Calculated properties

| Crystal | Symmetry | Theory | Electronic density of states at the Fermi level N(EF) [per eV per atom] |
|---|---|---|---|
| AuBa₂In₇ | #115 | r2SCAN | 0.34 |
| Mn3CrTe4 | P-3m1 | r2SCAN | 0.51 |
| AlScZn | #187 | r2SCAN | 0.62 |
| Ni₁₅TaZn₄ | #123 | r2SCAN | 0.55 |